Simulation summary

crystal & theory & remark & nearest Si neighbor distance at the minimum-energy binding site [Å] & height above the topmost atom of the clean surface at the most stable adsorption site [Å] & atoms-in-molecules (AIM) charge at the lowest-energy site [e] & magnitude of the Hirshfeld atomic spin population N↑ − N↓ of the adatom at the minimum-energy site [Bohr magnetons] \\
\hline
single Sb_ad on clean NiSi(010) (standard Pnma setting, b shorter than a and c) & r2SCAN+rVV10 & probably depends on the cell's size; the thin slab distorts; the surface is metastable, as it has a lower form & 2.53 & 1.79 & 0.04 & 0.00 \\